compound, case, theory, remark, result
the reaction CO* → C* + O* on Mo(110) precovered with 7.1 CO per nm², 1.12 nm² cell, r²SCAN+rVV10//rev-vdW-DF2, "not checked against measurements; the layer rearranges into a higher form than its reference, and a lower one may exist", ΔE_rxn (species adsorbed separately) -1.98 eV
"Mo(CO)4(a) → Mo(CO)3(a) + CO(a) at the Si-terminated MoSi2(112) surface, tetragonal polymorph", -, RPBE//rev-vdW-DF2, this method puts whole depositions too far uphill, ΔE_rxn (species adsorbed separately) -0.50 eV
reaction Ti(N(CH3)2)(Cp)* → Ti(Cp)* + N(CH3)2* on Si-terminated C54-TiSi2(111), -, r²SCAN+rVV10//rev-vdW-DF2, this method puts whole depositions too far uphill, ΔE_rxn (species adsorbed separately) -0.52 eV
α-AlF3(01-12) + 1 AlF3, "ligand transfer F* + Si(CH3)4 → CH3* + SiF(CH3)3, which hands CH3 to the added Al atom (originally bonded to 5 F), 1.92 nm^2 surface supercell", ωB97M-V//r²SCAN+rVV10, not checked against measurements; the product has a lower form, "overall reaction energy, separated reactants to separated products 0.54 eV; E_des(product) 1.61 eV"
surface dissociation step SiClI* + * → SiCl* + I* on Co/Si-terminated CoSi(100), -, rev-vdW-DF2, not checked against measurements, ΔE_rxn (species adsorbed separately) 0.07 eV
amorphous In2O3 network, "reaction In-O + HF → In-F + H-O of one molecule with one In-O bond, mean from a sample of 3 typical bonds", PBE0-D3(BJ) on r²SCAN+rVV10 geometries, the same calculation in r2SCAN+rVV10 missed its lab check on reaction energies; a learned potential made the glass; the search is unsure in glasses with a metal; at some sites the attacked bond doesn't fully break, ΔEr with respect to the isolated gas molecule and the empty glass host (exothermic if < 0) -0.04 eV
amorphous AlN, "reaction Al-N + HF → Al-F + H-N of one molecule with one Al-N bond, at one 1.86 Å bond picked for a low product, with the attacked Al bonded to 4 N, and the leaving N to 4 Al at angles of 94°, 101° and 139° to the bond", r²SCAN+rVV10, this method missed its lab check on reaction energies; a learned potential made the glass; other bonds change too; the search is unsure in glasses with a metal; the molecule falls apart with no barrier; the attacked bond doesn't fully break, ΔEr with respect to the isolated gas molecule and the empty glass host (exothermic if < 0) -2.73 eV
surface dissociation step CH3NHC* + * → CH3NC* + H* on Al/Co-terminated CoAl(110), -, optB88-vdW//rev-vdW-DF2, not checked against measurements, ΔE_rxn (species adsorbed separately) -0.07 eV
amorphous hydrogenated silicon carbonitride (a-SiCN:H) containing 39 at.% hydrogen (Si36N22C28H54 model), "reaction Si-H + NH3 → Si-NH2 + H2 of one molecule with one Si-H bond, mean from a sample of 3 typical bonds", r²SCAN on r²SCAN+rVV10 geometries, the same calculation in r2SCAN+rVV10 missed its lab check on reaction energies; the glass is a bond-switching model; at some sites it includes a lasting rearrangement of the glass, "E_products − E_reactants (free molecule and empty glass as reactants, byproduct removed to the gas phase) -0.28 eV"
Pt(CH2CHCH2)* fragmentation yielding Pt* and CH2CHCH2* on PtSi(011) with Si as the terminating layer (crystal axes b < a < c), -, r²SCAN+rVV10//rev-vdW-DF2, this method puts whole depositions too far uphill, ΔE_rxn (species adsorbed separately) 0.31 eV
the reaction TiI4* → TiI3* + I* on Si/Ti-terminated Ti5Si3(0001), -, r²SCAN+rVV10//rev-vdW-DF2, "this method puts whole depositions too far uphill; run without spin, with rev-vdW-DF2's change with spin added; the program warned about an electronic state", ΔE_rxn (species adsorbed separately) -2.31 eV
surface dissociation step AlH(CH3)Br* + * → Al(CH3)Br* + H* on Al/Sc-terminated Al3Sc(111), -, r²SCAN+rVV10//rev-vdW-DF2, this method puts whole depositions too far uphill, ΔE_rxn (species adsorbed separately) -0.41 eV
otherwise H-terminated Si(110), "reaction SiH2(g) → SiH2* (addition to dangling bonds; the Si atom bridges the two sites) at two bonded surface atoms (bare Ge and bare Ge), periodic surface cell, 1.25 nm²", HSE06-D3(BJ)//r²SCAN+rVV10 with a CCSD(T) cluster correction, not checked against measurements; a structure isn't fully relaxed, energy of the product relative to the separated reactants -2.84 eV
reaction Cu(cyclo[CH2CH2CHCHCH2CHCHCH])* → Cu* + cyclo[CH2CH2CHCHCH2CHCHCH]* on Al-terminated θ-CuAl2(001), -, optB88-vdW//rev-vdW-DF2, this method puts whole depositions too far uphill; the surface itself rearranges, ΔE_rxn (species adsorbed separately) 0.08 eV
amorphous Si3N4 with 4.3 NH2 and 4.3 NH per nm², "reaction [C3H4F3S]* + MoO2Cl2 → Cl* + [C3H4F3S]MoO2Cl at a full inhibitor layer of CF3C2H4SH (bound by CF3C2H4SH + NH2* → C3H4SF3* + NH3; 3.4 per nm²), less one molecule per cell,, 1.16 nm² cell", HSE06-D3(BJ)//r²SCAN+rVV10, not checked against measurements; its edge-sharing tetrahedra may be unusually reactive; one patch of a glass that a learned potential made; the by-product is still bonded; the reference layer relaxed to a lower form; the slab has a lower form, E(intermediate with bound byproduct) − E(separated reactants) 0.45 eV
m-HfO2(-111) fluorinated to 18.3 F per nm², "ligand transfer F* + GaCl3 → Cl* + GaFCl2, which hands Cl to a top Hf atom (originally bonded to 5 F and 3 O), 1.31 nm^2 surface supercell", RPBE//r²SCAN+rVV10, "not checked against measurements; other bonds change too; the starting site has a lower form; the surface is metastable, as it has a lower form", "overall reaction energy, separated reactants to separated products 0.89 eV; reaction energy before product desorption, relative to the separated reactants 1.02 eV; E_des(product) -0.13 eV"